Simulation summary

r²SCAN predicts that an O atom (bonded to 2 In and 2 Zn at 2.07 to 2.19 Å) in non-crystalline InGaZnO4 formed by cooling at 270 kelvin per picosecond (quenched sample no. 2, free of defects) (remark: such values missed their lab check; a learned potential made the glass) has a ¹⁷O quadrupole coupling C_Q (eQV_zz/h) of 3.20 MHz and an EFG asymmetry parameter η of 0.24.